Within r2SCAN meta-GGA, strontium substituting for potassium (Sr_K) in orthorhombic perovskite KNbO3 (substituted fraction x = 1/6) is found to have a calculated width of the largest electronic gap close to EF of 2.137 eV and a calculated E_LUMO − E_HOMO of 0.000 eV. I substituting for Te (site 1 of 2) in NbMo3Se6Te2 (space group P3m1) (1 in 8) was studied in r2SCAN+rVV10, where its near-Fermi-level density of states (DOS, window half-width ≈ 0.4 eV) equals 0.335 states/eV per atom. Within DFT (PBEsol), the (10-10) surface of Y2Pt4InAl (space group P-3m1) (3.8 Å film) (remark: doubtful) is found to have a near-Fermi-level density of states (DOS, window half-width ≈ 0.2 eV) of 0.612 states/eV per atom. MnHfSb2 (space group P-3m1) was studied in DFT (PBEsol), where its formation energy per atom equals -0.25 eV per atom.